| compound | space group | case | method | remark | result |
|---|---|---|---|---|---|
| a-InGaO (In:Ga = 1:2) | - | O atom (of a hydroxyl; neighbours Ga at 1.88 Å (which has 4 O), In at 2.21 Å (5 O); H at 0.975 Å; 0.97 Å from the defect) at interstitial H (charge -1; as a hydroxyl; nearest metals Ga at 2.4 Å, Ga at 2.5 Å, Ga at 2.8 Å, In at 2.9 Å and In at 3.2 Å) | r²SCAN | such values missed their lab check; a learned potential made the glass; metals trap two of the electrons, and in HSE06 such forms are almost never as stable as charge +1; includes a lasting rearrangement of the glass; the sign means little, as η is near 1 | electric quadrupole coupling constant C_Q of the O-17 nucleus -6.89 MHz; EFG tensor asymmetry 0.97 |
| Zn–O cleavage by H3PO4(aq) in Zn(OH)(H2O)2–OGa(OH)2(H2O) (In, Ga, Zn or Sn oxide model cluster, e.g. for IGZO or ITO) | - | 3 additional explicit waters, etchant concentration 1 mol/L, via initial coordination of the entering group to the metal | r2SCAN-D4/SMD//B3LYP-D4 | this method missed its lab check; the change with temperature is unreliable; the metal has fewer neighbors than in many solids, so may react far more easily than its film; the metal may hold too few waters; ωB97M-V's barriers on metals are below measured ones; forms with a further bridge, which can be much lower, were left out | per-bond log10 TST rate (rate in s⁻¹) for 1 M etchant at T = 80 °C 8.6; per-bond log10 TST rate (rate in s⁻¹) for 1 M etchant at T = 160 °C 9.1 |
| Ti2CN | I41/amd | La migration by the vacancy mechanism, an ordered alloy, on Ti's site, paired with a vacancy of Ti | r²SCAN | - | net atomic charge of La from Bader analysis, lowest-energy state 1.58 e; La magnetic moment in the lowest-energy configuration 0 μB; ground-state relaxation volume 16.3 Å^3; d_min(La-N) in the lowest-energy configuration 2.24 angstrom; d_min(La-C) in the lowest-energy configuration 2.27 angstrom |
| OH-covered monoclinic HfO2(-111) (2.3 terminal OH nm⁻², 2.3 bridging OH nm⁻²) | - | band of the bend of OH bonded to two Hf (mixed with the Hf-O stretch of OH bonded to Hf; the 5th highest in wavenumber of 7 such; one mode per cell) at the reacting site before the step O-H* + O-Hf(OH)3* → (O)2Hf(OH)2* + H2O (earlier: HfCl4 binds at O-H and loses Cl as HCl, then H2O replaces the grafted group's Cl with OH, releasing HCl (three times)), A_cell = 1.3 nm² | r2SCAN+rVV10 | not checked against measurements | IR intensity per cell with the field normal to the surface 110 km/mol |
| a-In–Ga–Zn–O with cation ratio In:Ga:Zn = 3:2:1 | - | O atom (bonded to 1 In, 1 Ga and 1 Zn; 3.94 Å from the defect) at an O vacancy with one H 3.5 Å away (charge -1; as H on metal; the missing O was bonded to 1 Ga and 3 Zn; the metals nearest to the vacant site are Zn at 1.5 Å, Ga at 1.7 Å, Zn at 2.0 Å, In at 3.3 Å and Ga at 3.5 Å) | r²SCAN | not checked against measurements; a learned potential made the glass; metals trap two of the electrons, and in HSE06 such forms are almost never as stable as charge +1; without the cell's charged background, about 0.2 eV higher per unit of positive charge; with the core hole its sign may differ | O 1s binding energy shift without final-state effects, relative to the O average in the defect-free film -0.39 eV; initial-state O 1s core-level binding energy shift relative to the same atom in the defect-free structure -0.39 eV |
| an N dangling bond (backed by two Si) with S in place of the N near the interface of Si3N4 on Si(001) | - | 0.4 Å into the amorphous Si3N4 from interface 1 | TASK | one site in one model; shallow levels aren't counted; its depth differs with its charge | stable charge state throughout the Si band gap 0.00 e |
| C | Fd-3m | O on C's site, net spin 0 μB at charge 0 and 1 μB at charge -1 | HISS | the spin is unsure; may be a broken-symmetry spin state; such values missed their lab check | E(q = 0, Req of q = -1) − E(q = 0, Req of q = 0) 0.28 eV; S (q = 0, from the q = -1 geometry) 4.1; ħΩ (charge 0, 0/-1 configuration coordinate) 69 meV; E(q = -1, Req of q = 0) − E(q = -1, Req of q = -1) 0.24 eV; S (q = -1, from the q = 0 geometry) 3.8; ħΩ (charge -1, 0/-1 configuration coordinate) 63 meV |
| zinc-blende SiGe | F-43m | Sb on Si's site next to a vacancy of Si, an ordered alloy, net spin 2 μB at charge -1 and 1 μB at charge -2 | HSE06 | the same atoms are lower as another defect; the spin is unsure; a lower electronic state was found; it has rearranged away from the named sites; such energies were too low in their lab check | vertical luminescence energy for conduction-band electron capture, initial defect charge -1 0.13 eV; optical ionization energy (vertical) for hole detrapping from charge -1 0.96 eV |